DFT results

Within DFT-r2SCAN, Pt at an interstitial site (Pt_i) in 4H-SiC (4H, q = 0) (remark: such values missed their lab check; the frozen core may make Si's shifts 10 to 20% too large) is found to have an initial-state Si 2p binding-energy shift from the perfect crystal (one atom 3.2 Å from the defect's centre) of 0.32 eV and an initial-state Si 2p binding-energy shift from the perfect crystal (one atom 3.5 Å from the defect's centre) of -0.44 eV.

S on Si's site next to interstitial Ni in diamond cubic Si (Fd-3m) (charge 0) was studied in DFT-r2SCAN (remark: such values missed their lab check; one k-point can split like atoms by about 0.3 eV; the frozen core may make Si's shifts 10 to 20% too large), where its initial-state Si 2p binding-energy shift from the perfect crystal (mean over 2 atoms 2.2 Å from the defect's centre) equals 0.68 eV, its initial-state Si 2p binding-energy shift from the perfect crystal (one atom 2.6 Å from the defect's centre) equals -0.54 eV, its initial-state Si 2p binding-energy shift from the perfect crystal (one atom 2.9 Å from the defect's centre) equals 0.67 eV, its initial-state Si 2p binding-energy shift from the perfect crystal (mean over 2 atoms 3.4 Å from the defect's centre) equals 0.21 eV, its initial-state Si 2p binding-energy shift from the perfect crystal (mean over 2 atoms 3.6 Å from the defect's centre) equals 0.01 eV and its initial-state Si 2p binding-energy shift from the perfect crystal (one atom 4.0 Å from the defect's centre, the lower in value of 2 sorts there) equals -0.35 eV.

Pd on Si's site in zinc-blende SiGe (F-43m) (an ordered alloy, charge -2) was studied in DFT-r2SCAN (remark: such values missed their lab check; the ground state's spin is unsure; one k-point can split like atoms by about 0.3 eV; the frozen core may make Si's shifts 10 to 20% too large), where its initial-state Si 2p binding-energy shift from the perfect crystal (mean over 2 atoms 3.8 Å from the defect's centre, the lower in value of 2 sorts there) equals -0.59 eV, its initial-state Si 2p binding-energy shift from the perfect crystal (mean over 2 atoms 3.8 Å from the defect's centre, the higher in value of 2 sorts there) equals -0.48 eV, its initial-state Si 2p binding-energy shift from the perfect crystal (mean over 2 atoms 3.9 Å from the defect's centre, the lower in value of 2 sorts there) equals -0.59 eV, its initial-state Si 2p binding-energy shift from the perfect crystal (mean over 2 atoms 3.9 Å from the defect's centre, the higher in value of 2 sorts there) equals -0.48 eV, its initial-state Si 2p binding-energy shift from the perfect crystal (mean over 2 atoms 4.0 Å from the defect's centre) equals -0.67 eV and its initial-state Si 2p binding-energy shift from the perfect crystal (mean over 2 atoms 4.1 Å from the defect's centre) equals -0.67 eV.

A Mg–Si defect pair (Mg_Si–Si_N) in β-Si3N4 (P6_3/m, #176) (charge state +1, at the N site with 3 Si neighbors at 1.73 Å) was studied in DFT-r2SCAN (remark: such values missed their lab check; the frozen core may make Si's shifts 10 to 20% too large), where its initial-state Si 2p binding-energy shift from the perfect crystal (one atom 2.0 Å from the defect's centre) equals -0.45 eV, its initial-state Si 2p binding-energy shift from the perfect crystal (one atom 2.9 Å from the defect's centre) equals 0.67 eV, its initial-state Si 2p binding-energy shift from the perfect crystal (one atom 3.0 Å from the defect's centre) equals 0.80 eV and its initial-state Si 2p binding-energy shift from the perfect crystal (mean over 2 atoms 3.3 Å from the defect's centre) equals 0.38 eV.